DFT results

With optB88-vdW//rev-vdW-DF2, we obtain for MoO$_2$I(ads) on Mo$_5$Si$_3$(110) with Si termination (remark: the same calculation in rev-vdW-DF2 missed its lab check) a binding energy to the surface (negative if bound) of -4.45 eV and a reaction energy to form it from solid molybdenum and gaseous HI, H$_2$O and H$_2$ of -3.01 eV.
Calculations on MoOCl$_3$* → MoOCl$_2$* + Cl* on Mo(111) with RPBE//rev-vdW-DF2 (remark: it probably has a faster way to split; no saddle, as the path falls straight to the products; a reactant or product has no intact minimum; further bonds break past the saddle) yield an apparent barrier along the proposed path, referenced to the gas-phase reactant of -4.24 eV.
With HISS, we obtain for interstitial O near the interface of amorphous HfO2 on amorphous InGaZnO4 (0.5 Å into the amorphous HfO2 from interface 1, bonded to 1 Hf + 1 O + 1 Zn at charge 0, bonded to 1 Hf + 1 In + 1 Zn at charge -2) (remark: one site in one model; a metastable level in HSE06; includes a wider rearrangement of the stack; not converged with the cell's size; its depth differs with its charge; the same calculation in HSE06 missed its lab check) a (-1/-2) charge transition level above the VBM of amorphous InGaZnO$_4$ of 1.75 eV.
Calculations on an O atom (bonded to 2 In, 1 Ga and 1 Zn; 3.85 Å from the defect) at interstitial H (charge +1; as a hydroxyl; nearest metals Zn at 2.3 Å, Zn at 2.4 Å, Zn at 2.5 Å, In at 2.5 Å and In at 2.7 Å) in a-InGaZnO$_4$ with r2SCAN (remark: not checked against measurements; a learned potential made the glass; without the cell's charged background, about 0.2 eV higher per unit of positive charge; with the core hole its sign may differ) yield an O 1s binding energy shift in the initial-state approximation, relative to the O mean in the pristine film of -0.04 eV and an initial-state chemical shift of the O 1s XPS binding energy from the same atom's defect-free value of 0.05 eV.
With r2SCAN-D4//PBE0-D3(BJ), we obtain for the gas-phase reaction ZrMe4 + H2S → ZrMe3(SH) + CH4 (remark: not checked against measurements) an enthalpy change of the reaction at 298 K of -147.1 kJ mol⁻¹.
With r2SCAN+rVV10, we obtain for the reaction O-H* + SiMe3(NHSiMe3) → O-SiMe3* + SiMe3(NH2) (first ligand exchange) on hydroxylated α-Al$_2$O$_3$(0001) with 15.3 bridging OH/nm² (1.37 nm² cell) (remark: not checked against measurements) a pre-reaction adsorption energy, negative when bound of -0.79 eV, an energy of reaction between isolated reactants and isolated products of -0.27 eV, a reaction energy for the lowest-energy site found, between separated reactants and separated products of -0.41 eV, an energy change from separated reactants to products still adsorbed on the surface of -0.97 eV and an energy of desorption of the gaseous product of 0.69 eV.
With r2SCAN + spin-orbit coupling, we obtain for Pt$_2$Li [Fd$\bar{3}$m, No. 227] (r2SCAN structure) a G/A (ballistic) across (001) of 0.564 ×10¹⁵ S/m², a G/A (ballistic) across (110) of 0.566 ×10¹⁵ S/m² and a G/A (ballistic) across (111) of 0.542 ×10¹⁵ S/m².
With r2SCAN+rVV10, we obtain for a single Mo atom on unsupported monolayer hexagonal BN with one B vacancy at 4% equibiaxial tensile strain (where it lands) (remark: this method missed its lab check) an out-of-plane distance from the center plane of the sheet of 1.00 Å.
With rev-vdW-DF2, we obtain for SiHI$_3$ on the (111) surface of copper (remark: this method missed its lab check on binding energies; some starts fell apart, so it may be short-lived) a harmonic-oscillator adsorption free energy at 10 Pa, 200 °C of 0.41 eV, a harmonic-oscillator adsorption free energy at 10 Pa, 300 °C of 0.67 eV and a harmonic-oscillator adsorption free energy at 10 Pa, 400 °C of 0.92 eV.
Calculations on Bi_C at the (111) CTB in C [Fd$\bar{3}$m, No. 227] (charge +1) with r2SCAN (remark: not checked against measurements) yield an E$_{seg}$ at the site nearest the fault plane, negative for binding of -0.576 eV.
With r2SCAN+rVV10//rev-vdW-DF2, we obtain for c-CH$_2$CH$_2$CH$_2$CH$_2$CH/Rh(211) (remark: the same calculation in rev-vdW-DF2 missed its lab check; the slab's lower magnetic state isn't used) an energy of formation from CH$_4$(g) and H$_2$(g) of 3.14 eV.
With r2SCAN+rVV10, we obtain for wurtzite ZnO with La on 12.5% of the cation sites and compensating vacancies on 6.25% of the cation sites (stress-free, one quasi-random Zn39La6O48 cell) (remark: not checked against measurements; the cell is held, and may deform if free) a static dielectric constant in the c-plane, strain-clamped of 13.25 and a static relative permittivity ε$_r$ along c at constant strain of 12.46.